First-principles data

A15 Nb₃Ge (space group Pm3̄n), gold on the germanium site (Au_Ge), 1 in 8 / r²SCAN / density of states within about 0.4 eV of the Fermi level: 0.995 states/eV per atom
InAl₂Fe₃Co₆ (space group Immm) / GGA-PBEsol / density of states within about 0.4 eV of the Fermi level: 0.496 states/eV per atom / spin polarisation near the Fermi level: -10.86 % / shear modulus (Hill average): 94.34 GPa / Young's modulus (Hill average): 244.8 GPa / largest spin moment on one atom: 2.784 μB / energy of mixing from Co2FeAl and Co2FeIn in the Fm-3m structure: 9.560 meV/atom
Sc₃Ca₅ (space group Cmmm) / r2SCAN-L / density of states within about 0.4 eV of the Fermi level: 1.770 states/eV per atom
Fe₃H₄O₂F₈ (space group C2/m), neutral oxygen monovacancy (V_O), 34-atom cell / r2SCAN+rVV10 (remark: not the ground state) / density of states within about 0.4 eV of the Fermi level: 0.233 states/eV per atom / spin polarisation near the Fermi level: -100 % / net spin moment of the cell: 28 μB / largest spin moment on one atom: 4.075 μB
Chevrel-phase BiMo₆Se₈, phosphorus on the selenium site (P_Se) (4-fold site), 1 in 16 / GFN1-xTB (tight binding) (remark: doubtful: the cells may differ in a second way, such as a distortion that only some of them made, so their differences needn't come from the stated change) / density of states within about 0.4 eV of the Fermi level: 0.657 states/eV per atom
Co₉MoTa₂ (space group P3̄m1), neutral cobalt monovacancy (V_Co) (next to 8 Co, 1 Mo and 3 Ta), 36-atom cell / HSE / density of states within about 0.4 eV of the Fermi level: 0.427 states/eV per atom
HfZnLaAs₃ (space group P2₁/m), neutral lanthanum monovacancy (V_La), 24-atom cell / GGA-PBEsol / density of states within about 0.4 eV of the Fermi level: 0.324 states/eV per atom
NiAs-type IrSb, platinum on the iridium site (Pt_Ir), 1 in 24 / GGA-PBEsol / density of states within about 0.4 eV of the Fermi level: 0.482 states/eV per atom
W₅Ta₂Ti (space group I4/mmm) / GGA-PBEsol / density of states within about 0.4 eV of the Fermi level: 0.816 states/eV per atom
SnIn₁₂Ca₃ (space group P4/mmm), lead on the indium site (Pb_In) (site 3 of 5), 1 in 24 / BEEF-vdW / density of states within about 0.4 eV of the Fermi level: 0.499 states/eV per atom
Co₂ZrBSi (space group I4mm), palladium on the cobalt site (Pd_Co), 1 in 10 / r²SCAN / density of states within about 0.4 eV of the Fermi level: 0.466 states/eV per atom
Sn₉Y₂Sr (space group P4/mmm), neutral tin monovacancy (V_Sn) (site 3 of 4), 24-atom cell / BEEF-vdW / density of states within about 0.4 eV of the Fermi level: 0.512 states/eV per atom